compound  method  log10(k_f/s⁻¹) at 200 °C  log10(k_f/s⁻¹) at 300 °C  log10(k_f/s⁻¹) at 400 °C  log10 of the reverse reaction rate per site in s⁻¹ at unit coverages and 300 °C
F-transfer step from adsorbed RuOF to the Ru(0001) surface, RuOF* → RuO* + F*  harmonic transition-state theory on RPBE//rev-vdW-DF2  2.4  4.2  5.5  6.9